Simulation summary

We ran r²SCAN on sodium silver lithium antimonide (Na3AgLi2Sb2) [P3m1, #156] (remark: doubtful: the cell and its end members may not have kept one structure) and found that its energy of mixing from Na2LiSb and Ag2LiSb in the P63/mmc structure is 5.715 meV/atom. When intermetallic Hf4W [I4/m, #87] is calculated with DFT-LDA (remark: doubtful: it includes the strain energy of another functional's geometry), the energy of formation is 0.05 eV per atom. When NiCu2SiO4 [P2/m, #10] (+1.6% uniaxial strain along [001]) is calculated with AM05+U, the volume is 9.8 Å³ per atom. We ran GGA-PBEsol on silver barium bromide (AgBa2Br5) [C2/c, #15] (remark: without LO-TO splitting) and found that its top optical phonon is 133 cm⁻¹. We ran GGA-PBEsol on CaBeSe2 [I-42d] and found that its volume is 21.3 Å³ per atom. When ordered Mg0.4Cd0.6Se0.4Te0.6 [Imm2, #44] (at 2 GPa) is calculated with r²SCAN, the longest distance from Mg to its first shell of neighbours is 2.744 Å and the change in volume is -4.140 %. When Sc2SiGeO7 [Cm] is calculated with r²SCAN, the energy of formation is -3.10 eV per atom. We ran r²SCAN on antiperovskite Mg3NBi and found that its theoretical smallest direct gap is 1.370 eV. When intermetallic YZrIn4 [F-43m, #216] is calculated with RPA@r2SCAN, the energy of formation is -0.28 eV per atom. We ran G0W0+BSE on ZrGeO4 [I41md] (on the lattice of ZrPbO4) and found that its refractive index at 589 nm with excitons is 2.304. We ran BEEF-vdW on VMo [Pm-3m] and found that its volume is 14.5 Å³ per atom. We ran GGA-PBEsol on intermetallic Ta3Nb4 [I4/mmm, #139] (-2.4% biaxial strain in the (001) plane) and found that its volume is 17.2 Å³ per atom. When AlB2N2P [I-4m2, #119] (at 20 GPa) is calculated with GGA-PBEsol (remark: without LO-TO splitting), the top optical phonon is 1004 cm⁻¹. We ran LC-ωPBE on PdCs2Br3Cl [Amm2, #38] and found that its volume is 41.9 Å³ per atom. When NaIBr2 [P63/mmc, #194] is calculated with r²SCAN, the static permittivity is 7.9. We ran HSE on V4Pd [Fmmm] and found that its elastic Debye temperature is 364.6 K. We ran r²SCAN on ordered Hg0.5Zn0.5S [Pmn21, #31] and found that its lowest optical phonon at the zone centre (negative if imaginary) is 22.43 cm⁻¹. When CdPbSTe [R3m, #160] is calculated with r²SCAN, the hole mass (harmonic mean over directions) is 0.521 m_e. We ran DD-r2SCANH on lithium telluride (Li2Te) [P4/nmm, #129] and found that its theoretical band gap is 3.27 eV. When CaIn2O4 [Cmcm] is calculated with BLYP, the energy of formation is -2.13 eV per atom. When calcium oxide (CaO2) [Pa-3, #205] is calculated with r²SCAN, the lowest optical phonon at the zone centre (negative if imaginary) is 121.5 cm⁻¹, the mean electronic relative permittivity is 3.021, the long-wavelength refractive index (mean over directions) is 1.738 and the birefringence (extraordinary less ordinary index) is 0.000. Measurements on CaO2 (tetragonal, I4/mmm) find a refractive index of 1.895 (at 589 nm). We ran GGA-PBEsol on barium strontium copper oxide (BaSrCu3O5) [Amm2, #38] and found that its energy of formation is -1.49 eV per atom. When InGaAlAs3 [P3m1] (-3% uniaxial strain along [0001]) is calculated with PET-MAD-S 1.6+D3(BJ) (machine-learned potential), the energy relative to the unstrained cell is 8.367 meV/atom and the uniaxial stress, positive in tension is -3.620 GPa. We ran GGA-PBEsol on ordered Hf2Ga0.5Al0.5N [P-6m2, #187] and found that its volume is 15.3 Å³ per atom. When intermetallic RuIr3 [Pmmm, #47] is calculated with BEEF-vdW (remark: doubtful), the mean Fermi velocity is 5.180 10⁵ m/s. We ran BEEF-vdW on vanadium telluride (VTe2) [P-3m1, #164] (on the lattice of SnTe2) (remark: without LO-TO splitting) and found that its top optical phonon is 101 cm⁻¹. We ran rev-vdW-DF2 on Ba2LaTaO6 [R-3] and found that its theoretical band gap is 3.75 eV. We ran MACE-MPA-0 (machine-learned potential) on intermetallic NbRuFe4 [F-43m, #216] and found that its volume is 12.9 Å³ per atom. When InGeSb [P213, #198] is calculated with PET-OMAD-S (machine-learned potential), the energy of formation is 0.20 eV per atom. We ran r2SCAN+rVV10 on palladium nickel indium antimonide (PdNi2InSb) [P3m1, #156] (at 5 GPa) and found that its density of states within about 0.2 eV of the Fermi level is 0.483 states/eV per atom. When Hg4Se3S [Amm2] is calculated with Stillinger-Weber (force field), the volume is 29.4 Å³ per atom. When Sb2CrO2Te3 [I4/mmm, #139] is calculated with r²SCAN (remark: without LO-TO splitting), the top optical phonon is 347 cm⁻¹.